Simulation summary

When the reaction Si2H6(g) + H* → SiH3* + SiH4(g) (exchange with a surface group; the molecule's Si atom gives one of its own H atoms to the leaving group, and takes the surface's) at a surface Si atom on Si(001)-(2×1)-H surface with the in-plane lattice strained +3.0% from its unstrained value (2.51 nm² cell) is calculated with r²SCAN+rVV10, the R(Si-Si) in the transition-state geometry, new bond is 3.29 Å, the distance between Si and H at the transition state, the shorter of two bonds the reaction forms is 1.55 Å, the TS bond distance Si-H, longer of the two bonds formed in the reaction is 2.20 Å, the transition-state interatomic distance of the Si–Si bond broken in the reaction is 2.72 Å, the transition-state interatomic distance of the Si–H bond broken in the reaction, smaller of two values is 1.51 Å and the transition-state interatomic distance of the Si–H bond broken in the reaction, larger of two values is 1.82 Å.